DFT results

[transition-state theory on ωB97M-V//r2SCAN+rVV10] hydroxylated (-111) surface of monoclinic ZrO2, with 4.5 bridging OH groups per nm², reaction [C4H11O3P]* + Ru(tmm)(CO)3 → [C4H11O3P]Ru(tmm)(CO)2* + CO (Ru(tmm)(CO)3 = tricarbonyl(trimethylenemethane)ruthenium) at a full inhibitor layer of butylphosphonic acid (bound by BuPO3H2 + OH* → PC4H10O3* + H2O; 4.5 per nm²), 1.33 nm² periodic slab, gas held at 10 Pa (remark: not checked against measurements; an unconfirmed saddle; the reference layer relaxed to a lower form; the separated products may be too high; with estimated vibrations): log10 of the net rate per site in s⁻¹, ignoring competing reactions (150 °C) = -16.6, log10 of the net rate per site in s⁻¹, ignoring competing reactions (250 °C) = -13.4, log10 of the net rate per site in s⁻¹, ignoring competing reactions (350 °C) = -11.2
[transition-state theory on r2SCAN+rVV10] bare Co(0001), reaction [C4H9S]* + Hf(NMe2)4 → NMe2* + [C4H9S]Hf(NMe2)3 (Hf(NMe2)4 = tetrakis(dimethylamido)hafnium) at a full inhibitor layer of butanethiol (bound by BuSH → C4H9S* + ½ H2; 6.1 per nm²), less one molecule per cell,, 1.47 nm² cell, gas at 10 Pa (remark: not checked against measurements; an inhibitor lifts off the surface, over an unknown barrier; from a constrained structure, not a true saddle; the final products' energy is unknown; with estimated vibrations): log10 of the net rate per site in s⁻¹, ignoring competing reactions (150 °C) = -45.0, log10 of the net rate per site in s⁻¹, ignoring competing reactions (250 °C) = -37.4, log10 of the net rate per site in s⁻¹, ignoring competing reactions (350 °C) = -32.2
[transition-state theory on r2SCAN+rVV10] amorphous Si3N4 surface with 4.3 NH2 nm⁻² and 4.3 NH nm⁻², reaction N-H* + HfCl4 → N-HfCl3* + HCl at a full inhibitor layer of methanesulfonic acid (bound by MeSO3H + NH2* → CH3SO3* + NH3; 3.4 per nm²), less one molecule per cell,, 1.16 nm² periodic slab, gas held at 10 Pa (remark: not checked against measurements; an unconfirmed saddle; its edge-sharing tetrahedra may be unusually reactive; one patch of a glass that a learned potential made; the slab has a lower form; with estimated vibrations): log10 of the net rate per site in s⁻¹, ignoring competing reactions (150 °C) = -0.5, log10 of the net rate per site in s⁻¹, ignoring competing reactions (250 °C) = 0.0, log10 of the net rate per site in s⁻¹, ignoring competing reactions (350 °C) = -0.2
[transition-state theory on optB88-vdW//r2SCAN+rVV10] clean (111) facet of Cu, reaction [C2H3O2]* + HfCl4 → Cl* + [C2H3O2]HfCl3* at a full inhibitor layer of acetic acid (bound by AcOH → C2H3O2* + ½ H2; 6.7 per nm²), less one molecule per cell,, 1.48 nm² periodic slab, gas held at 10 Pa (remark: not checked against measurements; a higher saddle may lie on the way; from a constrained structure, not a true saddle; the product can fall back, so it assumes a further step that takes 1 s; with estimated vibrations): log10 of the net rate per site in s⁻¹, ignoring competing reactions (150 °C) = -4.4, log10 of the net rate per site in s⁻¹, ignoring competing reactions (250 °C) = -3.5, log10 of the net rate per site in s⁻¹, ignoring competing reactions (350 °C) = -3.0
[transition-state theory on rev-vdW-DF2//r2SCAN+rVV10] clean (0001) facet of Ru, reaction [C6H5N]H* + Ta(NMe2)5 → [C6H5N]Ta(NMe2)4* + HNMe2 (Ta(NMe2)5 = pentakis(dimethylamido)tantalum) at a full inhibitor layer of aniline (bound by aniline → C6H6N* + ½ H2; 1.9 per nm²), less one molecule per cell,, 1.57 nm² periodic slab, gas held at 10 Pa (remark: not checked against measurements; with estimated vibrations): log10 of the net rate per site in s⁻¹, ignoring competing reactions (150 °C) = -7.0, log10 of the net rate per site in s⁻¹, ignoring competing reactions (250 °C) = -7.0, log10 of the net rate per site in s⁻¹, ignoring competing reactions (350 °C) = -7.0
[transition-state theory on ωB97M-V//r2SCAN+rVV10] a-SiO2 with a surface OH coverage of 4.1 per nm², reaction O-[C5H13O2Si]* + Hf(NMe2)4 → O-Hf(NMe2)3* + [C5H13O2Si]NMe2 (Hf(NMe2)4 = tetrakis(dimethylamido)hafnium) at a full inhibitor layer of trimethoxy(propyl)silane (bound by Si(nPr)(OMe)3 + H* → SiC5H13O2* + CH4O; 2.8 per nm²), 1.45 nm² periodic slab, gas held at 10 Pa (remark: not checked against measurements; one patch of a glass that a learned potential made; the slab has a lower form; with estimated vibrations): log10 of the net rate per site in s⁻¹, ignoring competing reactions (150 °C) = -25.1, log10 of the net rate per site in s⁻¹, ignoring competing reactions (250 °C) = -21.4, log10 of the net rate per site in s⁻¹, ignoring competing reactions (350 °C) = -18.8
[transition-state theory on rev-vdW-DF2//r2SCAN+rVV10] clean (110) facet of W, reaction [CHO2]* + HfCp(NMe2)3 → NMe2* + [CHO2]Hf(C5H5)(NMe2)2* (HfCp(NMe2)3 = (cyclopentadienyl)tris(dimethylamido)hafnium) at a full inhibitor layer of HCOOH (bound by HCOOH → CHO2* + ½ H2; 7.4 per nm²), 1.48 nm² periodic slab, gas held at 10 Pa (remark: not checked against measurements; from a constrained structure, not a true saddle; the final products' energy is unknown; with estimated vibrations): log10 of the net rate per site in s⁻¹, ignoring competing reactions (150 °C) = -60.3, log10 of the net rate per site in s⁻¹, ignoring competing reactions (250 °C) = -50.2, log10 of the net rate per site in s⁻¹, ignoring competing reactions (350 °C) = -43.2
[transition-state theory on rev-vdW-DF2//r2SCAN+rVV10] a-HfO2 with a surface OH coverage of 6.7 per nm², reaction [C5H13O2Si]* + Ru(tmm)(CO)3 → [C5H13O2Si]Ru(tmm)(CO)2* + CO (Ru(tmm)(CO)3 = tricarbonyl(trimethylenemethane)ruthenium) at a full inhibitor layer of trimethoxy(propyl)silane (bound by Si(nPr)(OMe)3 + H* → SiC5H13O2* + CH4O; 2.5 per nm²), less one molecule per cell,, 1.19 nm² periodic slab, gas held at 10 Pa (remark: not checked against measurements; an unconfirmed saddle; one patch of a glass that a learned potential made; with estimated vibrations): log10 of the net rate per site in s⁻¹, ignoring competing reactions (150 °C) = -17.2, log10 of the net rate per site in s⁻¹, ignoring competing reactions (250 °C) = -14.3, log10 of the net rate per site in s⁻¹, ignoring competing reactions (350 °C) = -12.2
[transition-state theory on rev-vdW-DF2//r2SCAN+rVV10] Cu2O(100) with 5.6 bridging OH per nm² (a model of copper's native oxide), reaction Ru(EtCp)2 → Ru(EtCp)* + EtCp* (Ru(EtCp)2 = bis(ethylcyclopentadienyl)ruthenium), 1.43 nm² cell, gas at 10 Pa (remark: this method missed its lab check on sticking probabilities; the product can fall back, so it assumes a further step that takes 1 s; the saddle may be that of another motion; with estimated vibrations): log10 of the net rate per site in s⁻¹, ignoring competing reactions (150 °C) = -38.5, log10 of the net rate per site in s⁻¹, ignoring competing reactions (250 °C) = -33.7, log10 of the net rate per site in s⁻¹, ignoring competing reactions (350 °C) = -30.5, log10 of the net rate per site in s⁻¹, ignoring competing reactions (450 °C) = -28.1
[transition-state theory on HSE06-D3(BJ)//r2SCAN+rVV10] amorphous TiO2 with 4.1 OH per nm², reaction HfI4 → HfI3* + I*, 1.46 nm² cell, gas at 10 Pa (remark: r2SCAN+rVV10 missed its lab check on sticking probabilities; one patch of a glass that a learned potential made; other bonds change too; the product can fall back, so it assumes a further step that takes 1 s; with estimated vibrations): log10 of the net rate per site in s⁻¹, ignoring competing reactions (150 °C) = -8.4, log10 of the net rate per site in s⁻¹, ignoring competing reactions (250 °C) = -6.9, log10 of the net rate per site in s⁻¹, ignoring competing reactions (350 °C) = -5.9, log10 of the net rate per site in s⁻¹, ignoring competing reactions (450 °C) = -5.2
[transition-state theory on r2SCAN+rVV10] amorphous WO3 with 4.1 × 10¹⁴ OH/cm² (model of W native oxide), reaction [C4H9S]* + MoO2Cl2 → Cl* + [C4H9S]MoO2Cl at a full inhibitor layer of butanethiol (bound by BuSH + OH* → C4H9S* + H2O; 4.1 per nm²), less one molecule per cell,, 1.46 nm² periodic slab, gas held at 10 Pa (remark: not checked against measurements; from a constrained structure, not a true saddle; in the adsorbed product the ligand only bridges to the surface; one patch of a glass that a learned potential made; other bonds change too; the separated products may be too high; with estimated vibrations): log10 of the net rate per site in s⁻¹, ignoring competing reactions (250 °C) = -2.9, log10 of the net rate per site in s⁻¹, ignoring competing reactions (400 °C) = -2.4, log10 of the net rate per site in s⁻¹, ignoring competing reactions (550 °C) = -2.1
[transition-state theory on optB88-vdW//r2SCAN+rVV10] bare Mo(110), reaction [C6H5O]* + MoO2Cl2 → Cl* + [C6H5O]MoO2Cl* at a full inhibitor layer of phenol (bound by phenol → C6H5O* + ½ H2; 2.6 per nm²), 1.54 nm² cell, gas at 10 Pa (remark: not checked against measurements; from a constrained structure, not a true saddle; the product can fall back, so it assumes a further step that takes 1 s; the top may be a constrained point on the way into the layer; with estimated vibrations): log10 of the net rate per site in s⁻¹, ignoring competing reactions (250 °C) = -12.6, log10 of the net rate per site in s⁻¹, ignoring competing reactions (400 °C) = -13.0, log10 of the net rate per site in s⁻¹, ignoring competing reactions (550 °C) = -13.2
[transition-state theory on HSE06-D3(BJ)//r2SCAN+rVV10] a-Al2O3 with a surface OH coverage of 7.2 per nm², reaction O-H* + Hf(NMe2)4 → O-Hf(NMe2)3* + HNMe2 (Hf(NMe2)4 = tetrakis(dimethylamido)hafnium) at a full inhibitor layer of acetic acid (bound by AcOH + OH* → C2H3O2* + H2O; 5.4 per nm²), less one molecule per cell,, 1.11 nm² periodic slab, gas held at 10 Pa (remark: not checked against measurements; from a constrained structure, not a true saddle; one patch of a glass that a learned potential made; the reference layer relaxed to a lower form; the slab has a lower form; with estimated vibrations): log10 of the net rate per site in s⁻¹, ignoring competing reactions (150 °C) = -22.1, log10 of the net rate per site in s⁻¹, ignoring competing reactions (250 °C) = -19.0, log10 of the net rate per site in s⁻¹, ignoring competing reactions (350 °C) = -16.9
[transition-state theory on r2SCAN+rVV10] amorphous Si2N2O with 1.7 NH2, 3.4 OH and 3.4 NH per nm², reaction OH* + aniline → NHPh* + H2O, 1.18 nm² cell, gas at 10 Pa (remark: this method missed its lab check on sticking probabilities; its edge-sharing tetrahedra may be unusually reactive; one patch of a glass that a learned potential made; the slab has a lower form; with estimated vibrations): log10 of the net rate per site in s⁻¹, ignoring competing reactions (150 °C) = -12.0, log10 of the net rate per site in s⁻¹, ignoring competing reactions (250 °C) = -9.9, log10 of the net rate per site in s⁻¹, ignoring competing reactions (350 °C) = -8.4, log10 of the net rate per site in s⁻¹, ignoring competing reactions (450 °C) = -7.4
[transition-state theory on optB88-vdW//r2SCAN+rVV10] Si(110) at 1 ML H coverage (one H on every top-layer Si), reaction SnCl4 → SnCl3* + Cl* (opening one of the surface's Si-Si bonds), 1.25 nm² periodic slab, gas held at 10 Pa (remark: r2SCAN+rVV10 missed its lab check on sticking probabilities; a lower path may exist; the product can fall back, so it assumes a further step that takes 1 s; with estimated vibrations): log10 of the net rate per site in s⁻¹, ignoring competing reactions (150 °C) = -19.7, log10 of the net rate per site in s⁻¹, ignoring competing reactions (250 °C) = -16.1, log10 of the net rate per site in s⁻¹, ignoring competing reactions (350 °C) = -15.2, log10 of the net rate per site in s⁻¹, ignoring competing reactions (450 °C) = -14.9